DFT results

With LDA, we obtain for Zr5Sn3O16 (space group P1, No. 1) (remark: doubtful: it includes the strain energy of another functional's geometry) an energy of mixing from ZrO2 and SnO2 in the Pbca structure of 14.68 meV/atom.